DFT results

According to DFT-LDA, ordered Hf₀.₅Zr₀.₅O₂ in #15 has an energy relative to the ordered Pmmn structure of -0.419 meV per atom.
According to DFT (PBE), Ba₃Hf₃Al₂O₂ in #115 has a calculated bandgap energy of 0.0 eV.
According to DFT (PBE), LaNi2Ge2 in I4/mmm (-1% uniaxial strain along [001]) has a density of states within about 0.2 eV of the Fermi energy of 0.768 states/eV per atom.
At the PBE0@PBE level, GeSiN2O in Cc (-1.5% biaxial strain in the (001) plane) shows a calculated bandgap energy of 6.1 eV.
At the SevenNet-l3i5+D3(BJ) (machine-learned potential) level, ordered Mg₀.₇₅Zn₀.₂₅O in #164 (P3̄m1 site ordering, fraction of unlike pairs = 25%) shows a volume of 11 Å3/atom.
According to PET-OMAD-S (machine-learned potential), W4Hf3Si5 in Cm (-1.5% biaxial strain in the (001) plane) has a volume of 16 Å3/atom.
At the LAK level, HfWN₂ in #187 (remark: doubtful: it includes the strain energy of another functional's geometry) shows a formation enthalpy of -0.8 eV per atom.
According to PBE+U, NaTl2FeF6 in Fm-3m has a maximum local spin moment of 4.420 μ_B.